crystal & space group & system & functional & remark & result & experiment \\
\hline
Co2O & Pnnm, orthorhombic & lattice parameters set to Co2N values & DFT-HSE06 & - & calculated band gap 0.0 eV & - \\
ordered MgS0.25Se0.5Te0.25 & C222, orthorhombic & uniaxial strain ∥ [001]: +1.6% & DFT-PBEsol & - & harmonic mean of the directional hole effective masses 1.373 mₑ; energy difference ΔE with respect to the unstrained lattice 0.490 meV atom⁻¹; σ (uniaxial, tension positive) 0.387 GPa & - \\
Nb6MoPd & Cmmm, orthorhombic & - & DFT-PBEsol & - & volume 17 Å^3/atom & - \\
Ag6AsPS8 & Pm, monoclinic & - & DFT-PBEsol & - & volume 21 Å^3/atom & - \\
Ba2Zn2Sn & C2/c, monoclinic & - & r2SCAN+rVV10 & doubtful: it includes the strain energy of another functional's geometry & enthalpy of formation -0.4 eV atom⁻¹ & - \\
Lu2Ni4InSi3 & P-4m2, tetragonal & lattice parameters set to La2Ni4InSi3 values & LAK & - & N(E) within ~0.2 eV of EF 0.538 states/eV per atom & - \\
B6P3AsSb2 & P3m1, trigonal & - & MACE-MPA-0 (machine-learned potential) & - & enthalpy of formation 0.1 eV atom⁻¹ & - \\
Mn2Mo3Pt2Ni3 & P4/mmm, tetragonal & +2% (110) biaxial strain & DFT-PBEsol & doubtful: a reported test of magnetic order or of stability may not show what is said of it & largest on-site spin moment 3.377 μB & - \\
InAlO3 & R3c, rhombohedral & -1.5% (0001) biaxial strain & evGW@r2SCAN & - & calculated band gap 5.1 eV & - \\
NaAlS2 & P-3m1, trigonal & - & DFT-r2SCAN & - & enthalpy of formation -1.4 eV atom⁻¹ & - \\
Zr2TiCo3Cu6 & Cmcm, orthorhombic & - & MS-PBEl & - & N(E) within ~0.4 eV of EF 0.376 states/eV per atom & - \\
A15 V3Co & - & uniaxial strain ∥ [110]: +3% & DFT-PBEsol & - & volume 12 Å^3/atom & - \\
Ni8As2P & C2/m, monoclinic & under biaxial strain of +1.6% in the (001) plane, other dimensions fixed & DFT-HSE06 & - & N(E) within ~0.4 eV of EF 0.327 states/eV per atom & - \\
Sc4CuSeS2 & P2/m & - & DFT-r2SCAN & - & ⟨dNN⟩ (Sc site, 6-fold coordination) 2.655 Å & - \\
PbHgTe2 & C2/m, monoclinic & - & DFT-PBEsol & - & enthalpy of formation -0.2 eV atom⁻¹ & - \\
Sn3As4 & P-43m, cubic & - & DFT-r2SCAN & - & harmonic mean of the directional hole effective masses 0.383 mₑ & - \\
Al6C3N2 & R-3m & at 3 GPa & DFT-HSE06 & - & calculated band gap 0.3 eV & - \\
Co4PtAl5 & P4/mmm, tetragonal & +0.8% (001) biaxial strain & DFT-PBEsol & - & calculated band gap 0.0 eV & - \\
ZrSiTe & - & sheet, uniaxial strain εxx = +3%, x ∥ shortest lattice vector & DFT (LDA) & without LO-TO splitting & highest phonon wavenumber at q = 0 (without LO–TO splitting) 337 cm⁻¹ & - \\
NiInGaTe4 & I-4, tetragonal & - & DFT-r2SCAN & doubtful: it includes the strain energy of another functional's geometry & enthalpy of formation -0.3 eV atom⁻¹ & - \\
PdNi7Si8 & Cm, monoclinic & -1% (010) biaxial strain & DFT-r2SCAN & - & calculated band gap 0.0 eV & - \\
MgZn5S4Se2 & P3m1, trigonal & - & DFT-PBEsol & - & harmonic mean of the directional hole effective masses 0.394 mₑ & - \\
AuCl3 & P2_1/c, monoclinic & uniaxial ε_[100] = -1.5%, ε⊥ = 0 & HSEsol & - & calculated direct band gap 2.639 eV & - \\
AuBSe2 & I-42d, tetragonal & - & SevenNet-l3i5 (machine-learned potential) & - & wavenumber of the lowest-lying optical phonon at the Brillouin zone centre (negative if imaginary) -27.68 cm⁻¹ & - \\
Ti4TaCrB4 & P3m1, trigonal & lattice parameters set to Ti4TaCrC4 values & HISS & - & magnetic moment 0.2 μB per atom & - \\
L21 Ni2MnGa & - & - & DFT-PBEsol & - & magnetic moment 1.0 μB per atom & saturation moment per atom = 1.04 μB \\
TiCoCu & Cmcm, orthorhombic & - & DFT-r2SCAN & - & N(E) within ~0.2 eV of EF 0.390 states/eV per atom & - \\
thortveitite-type In2Si2O7 & - & - & DFT-HSE06 & - & ⟨dNN⟩ (In site, 6-fold coordination) 2.174 Å & - \\
Fe2ZrSn2 & I4/mmm & - & DFT (LDA) & doubtful: it includes the strain energy of another functional's geometry & enthalpy of formation 0.1 eV atom⁻¹ & - \\
MgMnRu4Ga2 & P4/mmm, tetragonal & under 2.5 GPa pressure & DFT-PBEsol & - & magnetic moment 0.2 μB per atom & - \\
LaAuCuGa2 & P4/nmm, tetragonal & +0.5% (001) biaxial strain & SevenNet-l3i5 (machine-learned potential) & - & energy difference ΔE with respect to the unstrained lattice 0.222 meV atom⁻¹; average in-plane stress (tensile positive) 0.349 GPa & - \\
WTi3O8 & Immm, orthorhombic & +2.4% (001) biaxial strain & DFT-r2SCAN & - & spin polarisation near the Fermi level 65.72 %; largest on-site spin moment 1.031 μB; energy difference ΔE with respect to the unstrained lattice 20.18 meV atom⁻¹; average in-plane stress (tensile positive) 12.19 GPa & - \\